Simulation summary

* Ag4SiSe4 [Cm]: r²SCAN elastic stiffness constant C46 2.5 GPa
* Mg2Pd2Zn3 [C2/m]: r²SCAN elastic stiffness constant C11 140 GPa, elastic stiffness constant C12 86.6 GPa, elastic stiffness constant C13 58.9 GPa, elastic stiffness constant C22 129 GPa, elastic stiffness constant C23 99.7 GPa, elastic stiffness constant C33 153 GPa
* Sc4CTe2S [P2/m, No. 10]: r²SCAN elastic stiffness constant C46 9.2 GPa
* C9H10NO9Tb [P-1, No. 2]: r2SCAN+rVV10 elastic stiffness constant C24 -0.8 GPa, elastic stiffness constant C25 3.0 GPa, elastic stiffness constant C26 1.9 GPa, elastic stiffness constant C34 -3.6 GPa, elastic stiffness constant C35 18.7 GPa, elastic stiffness constant C36 -1.5 GPa
* Mn3B [Cmcm, No. 63]: r²SCAN elastic stiffness constant C11 193 GPa, elastic stiffness constant C12 62.7 GPa, elastic stiffness constant C13 60.8 GPa, elastic stiffness constant C22 238 GPa, elastic stiffness constant C23 35.3 GPa, elastic stiffness constant C33 263 GPa
* AgRu2P4O14 [P-1, No. 2]: r²SCAN elastic stiffness constant C24 16.9 GPa, elastic stiffness constant C25 26.3 GPa, elastic stiffness constant C26 -7.0 GPa, elastic stiffness constant C34 5.0 GPa, elastic stiffness constant C35 3.8 GPa, elastic stiffness constant C36 -24.6 GPa
* ordered CuInSe0.5S1.5 [C2, No. 5]: r²SCAN elastic stiffness constant C46 0.8 GPa
* Pt2MoGeSi2 [Pmc21, No. 26]: r²SCAN elastic stiffness constant C44 58.1 GPa, elastic stiffness constant C55 106 GPa, elastic stiffness constant C66 123 GPa
* BiMg2 [I4/mmm, No. 139]: r²SCAN elastic stiffness constant C11 68.5 GPa, elastic stiffness constant C12 19.8 GPa, elastic stiffness constant C13 36.5 GPa, elastic stiffness constant C33 72.5 GPa, elastic stiffness constant C44 8.1 GPa, elastic stiffness constant C66 26.7 GPa
* ZnAuLa [Pnma, No. 62]: r²SCAN elastic stiffness constant C44 29.8 GPa, elastic stiffness constant C55 14.7 GPa, elastic stiffness constant C66 17.0 GPa
* V5Ge3 [P63/mcm, No. 193]: r²SCAN elastic stiffness constant C11 278 GPa, elastic stiffness constant C12 97.4 GPa, elastic stiffness constant C13 25.2 GPa, elastic stiffness constant C33 273 GPa, elastic stiffness constant C44 71.1 GPa
* Ti3Se [Cmcm, No. 63]: r²SCAN elastic stiffness constant C44 74.5 GPa, elastic stiffness constant C55 74.0 GPa, elastic stiffness constant C66 63.9 GPa
* C8H8Br2F2 [P21/c]: r2SCAN+rVV10 elastic stiffness constant C46 -0.6 GPa
* Sc5HfRu6 [Immm]: r²SCAN elastic stiffness constant C44 50.2 GPa, elastic stiffness constant C55 96.9 GPa, elastic stiffness constant C66 50.2 GPa
* C14H13NO2 [P-1]: r2SCAN+rVV10 elastic stiffness constant C44 7.2 GPa, elastic stiffness constant C55 7.2 GPa, elastic stiffness constant C66 6.1 GPa, elastic stiffness constant C14 -0.1 GPa, elastic stiffness constant C15 -1.5 GPa, elastic stiffness constant C16 0.0 GPa
* Zn2Pd3Mg [P4/mmm, No. 123]: r²SCAN elastic stiffness constant C11 211 GPa, elastic stiffness constant C12 83.7 GPa, elastic stiffness constant C13 117 GPa, elastic stiffness constant C33 167 GPa, elastic stiffness constant C44 79.3 GPa, elastic stiffness constant C66 54.8 GPa
* Rh2CeSi [Cmcm, No. 63]: r²SCAN elastic stiffness constant C44 48.4 GPa, elastic stiffness constant C55 84.5 GPa, elastic stiffness constant C66 36.1 GPa
* Sc6Si2AsSe3 [C2/m, No. 12]: r²SCAN elastic stiffness constant C44 74.6 GPa, elastic stiffness constant C55 50.8 GPa, elastic stiffness constant C66 46.9 GPa, elastic stiffness constant C15 11.8 GPa, elastic stiffness constant C25 -6.0 GPa, elastic stiffness constant C35 -6.4 GPa
* Y2RhSb [P21/m]: r²SCAN elastic stiffness constant C11 140 GPa, elastic stiffness constant C12 63.0 GPa, elastic stiffness constant C13 42.6 GPa, elastic stiffness constant C22 135 GPa, elastic stiffness constant C23 82.7 GPa, elastic stiffness constant C33 109 GPa
* HgCu2GeSe2S2 [C2, No. 5]: r²SCAN elastic stiffness constant C46 -1.5 GPa
* InNi5As [P4/mmm, No. 123]: r²SCAN elastic stiffness constant C11 244 GPa, elastic stiffness constant C12 143 GPa, elastic stiffness constant C13 137 GPa, elastic stiffness constant C33 255 GPa, elastic stiffness constant C44 82.0 GPa, elastic stiffness constant C66 87.9 GPa
* Ga4Ni2HfSc [Amm2, No. 38]: r²SCAN elastic stiffness constant C44 65.2 GPa, elastic stiffness constant C55 89.7 GPa, elastic stiffness constant C66 124 GPa
* Mn3Ti2Si [P63/mmc, No. 194]: r²SCAN elastic stiffness constant C11 255 GPa, elastic stiffness constant C12 40.8 GPa, elastic stiffness constant C13 25.8 GPa, elastic stiffness constant C33 269 GPa, elastic stiffness constant C44 95.2 GPa
* Cu2Pd3Mn2 [C2/m, No. 12]: r²SCAN elastic stiffness constant C44 68.5 GPa, elastic stiffness constant C55 47.0 GPa, elastic stiffness constant C66 73.8 GPa, elastic stiffness constant C15 -33.0 GPa, elastic stiffness constant C25 4.1 GPa, elastic stiffness constant C35 29.9 GPa
* Sn4PdLa2 [Amm2, No. 38]: r²SCAN elastic stiffness constant C11 121 GPa, elastic stiffness constant C12 34.5 GPa, elastic stiffness constant C13 51.2 GPa, elastic stiffness constant C22 107 GPa, elastic stiffness constant C23 51.8 GPa, elastic stiffness constant C33 83.6 GPa
* Zn4Cu5Sr2 [Fmmm, No. 69]: r²SCAN elastic stiffness constant C11 101 GPa, elastic stiffness constant C12 46.3 GPa, elastic stiffness constant C13 76.8 GPa, elastic stiffness constant C22 80.6 GPa, elastic stiffness constant C23 47.9 GPa, elastic stiffness constant C33 117 GPa
* Ir2Rh2Ni3 [C2/m, No. 12]: r²SCAN elastic stiffness constant C46 -4.4 GPa
* silver metagermanate (Ag2GeO3) [P212121, No. 19]: r²SCAN elastic stiffness constant C11 120 GPa, elastic stiffness constant C12 80.3 GPa, elastic stiffness constant C13 91.1 GPa, elastic stiffness constant C22 90.9 GPa, elastic stiffness constant C23 77.7 GPa, elastic stiffness constant C33 114 GPa
* KPO3NH3 [P21/c]: r²SCAN elastic stiffness constant C11 69.5 GPa, elastic stiffness constant C12 23.9 GPa, elastic stiffness constant C13 26.7 GPa, elastic stiffness constant C22 37.4 GPa, elastic stiffness constant C23 24.2 GPa, elastic stiffness constant C33 54.3 GPa
* CuRh3La2P4 [P-4m2, No. 115]: r²SCAN elastic stiffness constant C11 231 GPa, elastic stiffness constant C12 95.6 GPa, elastic stiffness constant C13 109 GPa, elastic stiffness constant C33 227 GPa, elastic stiffness constant C44 77.0 GPa, elastic stiffness constant C66 45.5 GPa
* MgAu3Zn3 [R-3]: r²SCAN elastic stiffness constant C15 -0.1 GPa
* Cu4O(PO4)2 [Pnma]: r²SCAN elastic stiffness constant C11 328 GPa, elastic stiffness constant C12 77.1 GPa, elastic stiffness constant C13 69.2 GPa, elastic stiffness constant C22 154 GPa, elastic stiffness constant C23 80.8 GPa, elastic stiffness constant C33 119 GPa